- Al<sub>2</sub>SeS (#156): rev-vdW-DF2 computed bandgap energy 0.62 eV
- NaTiO(AsO<sub>4</sub>) (#14): r2SCAN+rVV10 net spin moment 0.00 μ_B/atom
- Lu<sub>15</sub>GaO<sub>16</sub>Se<sub>8</sub> (#8): r2SCANh computed band gap in the presence of spin-orbit coupling 2.39 eV, density 9.27 g cm⁻³, decomposition energy (negative if stable) 44 meV/atom
- PdBe<sub>3</sub> (#139), (112) surface plane: r²SCAN surface formation energy 1.87 J/m^2
- BaZn<sub>2</sub>(AsO<sub>4</sub>)<sub>2</sub> (#14): r2SCAN+rVV10 V/N 13.0 Å^3/atom
- Ta<sub>2</sub>Fe<sub>7</sub> (#69), (101) surface plane: r²SCAN surface formation energy 2.73 J/m^2
- rock salt lead selenide, start: HSE06: GW (G0W0@HSE06) computed bandgap energy 0.91 eV [expt.: band gap 0.27 eV (cubic, 300 K)]
- Ta<sub>44</sub>MnB<sub>90</sub> (#12): GGA-PBEsol ΔH<sub>f</sub> -0.71 eV/atom
- KCuSn3 (I4mm), (103) surface: RPBE (remark: on the first side of (103), next to Cu) activation barrier E<sub>a</sub> for dissociating gaseous CH<sub>4</sub> on the surface, calculated with the RPBE functional 1.829 eV, RPBE transition-state energy for CH<sub>4</sub> dissociation 1.83 eV
- CdSiAsP (#24): r²SCAN hydrogenic donor binding energy 25.5 meV, a<sub>B</sub>* of a hydrogen-like donor 21.7 Å, effective static dielectric constant seen by a point charge 12.9
- NaCaAlF6 (P321): HSE06 ω of the strongest Raman line (ω > 50 cm⁻¹, HSE06) 548 1/cm, absolute Raman efficiency of the dominant line above 50 cm⁻¹ at the HSE06 level 4.3 10⁻⁹ per cm and steradian, total Raman dS/dΩ (HSE06, non-LO modes with ω > 50 cm⁻¹) 11.2 10⁻⁹ per cm and steradian, area of the most intense Raman band as a percentage of the total spectral area (HSE06) 39 %, frequency of the highest optical mode at Γ calculated with the HSE06 hybrid functional, neglecting LO–TO splitting 630 1/cm
- CaGdMg<sub>2</sub> (#123): r2SCAN+rVV10 density 3.47 g cm⁻³, decomposition energy (negative if stable) 18 meV/atom, E<sub>coh</sub> per atom 2.62 eV/atom, D(E<sub>F</sub>) 0.76 per eV per atom
- Pt<sub>17</sub>WO<sub>36</sub> (#164): optB86b-vdW density 10.59 g cm⁻³, decomposition energy (negative if stable) 118 meV/atom
- ScPd<sub>4</sub>In<sub>3</sub> (#139): r²SCAN net spin moment 0.00 μ_B/atom
- Bi<sub>4</sub>As<sub>2</sub>S<sub>3</sub> (#164): r2SCAN+rVV10 (remark: without spin-orbit coupling) computed bandgap energy 0.00 eV
- Ba<sub>7</sub>TiW<sub>8</sub>O<sub>32</sub> (#82), (100) surface plane: r²SCAN surface formation energy 0.86 J/m^2
- MgZnSn<sub>2</sub>As<sub>4</sub> (#82): r2SCAN+rVV10 net spin moment 0.00 μ_B/atom
- Li2SmAu3 (No. 123): r²SCAN V/N 18.6 Å^3/atom
- K<sub>8</sub>Li<sub>8</sub>Pb<sub>7</sub>VF<sub>48</sub> (#149): PBE0 V/N 16.5 Å^3/atom
- InAlN2 (Pmc21): r2SCAN+rVV10 density 5.56 g cm⁻³, decomposition energy (negative if stable) 36 meV/atom, E<sub>coh</sub> per atom 4.87 eV/atom
- Zr<sub>15</sub>WSi<sub>16</sub> (#8): r²SCAN computed bandgap energy 0.00 eV
- MgFeSn<sub>4</sub> (#140): r²SCAN G 37 GPa, Young's modulus E 91 GPa
- Sr<sub>4</sub>CaO<sub>5</sub> (#166), (10-17) surface plane: r²SCAN surface formation energy 0.83 J/m^2
- TlAsO<sub>2</sub> (#9): r²SCAN V/N 19.5 Å^3/atom
- NaGdGeO4 (Pnma), (010) surface: HSE06, as a correction to r2SCAN+rVV10 (remark: about 0.8 eV less on a face of like energy) E<sub>vac</sub> − E<sub>VBM</sub> (HSE06) 7.14 eV, E<sub>vac</sub> − E<sub>CBM</sub> (HSE06, most stable face) 1.69 eV
- TaFeSi<sub>2</sub> (#71), (101) surface plane: r²SCAN surface formation energy 2.29 J/m^2
- Ba<sub>2</sub>Mg<sub>3</sub>In<sub>5</sub> (#115), H interstitial (H<sub>i</sub>): r²SCAN binding energy of a single interstitial H atom 0.04 eV, lattice volume expansion due to a single hydrogen interstitial 1.2 Å3, change in total magnetic moment of the cell on adding one H atom 0.00 Bohr magnetons
- Co<sub>8</sub>Ni (#139): r²SCAN G 103 GPa, Young's modulus E 265 GPa
- RbRh<sub>2</sub>Sb<sub>2</sub> (#139): r2SCAN+rVV10, harmonic lowest zone-centre optical mode frequency calculated with r2SCAN (negative if imaginary) 79 1/cm, highest zone-centre mode frequency from r²SCAN, neglecting LO–TO splitting 241 1/cm, lowest cell-doubling phonon frequency (r2SCAN, negative if imaginary) 32 1/cm, r2SCAN imaginary soft-mode frequency (most negative value, 0 if none) 0 1/cm, maximum phonon frequency (r2SCAN) 245 1/cm, centre of gravity of the r²SCAN vibrational density of states 138 1/cm
- L12 Ni3Ge (Pm-3m), (211) surface, no spin: GGA-PBEsol electron work function 4.77 eV
- La<sub>2</sub>Co<sub>2</sub>Ge<sub>2</sub>C (#12): r²SCAN G 48 GPa, Young's modulus E 123 GPa
- Y6UO12 (R-3): HSE06 with spin-orbit coupling where it matters, over all directions (remark: or more) effective mass of electrons 50.00 m0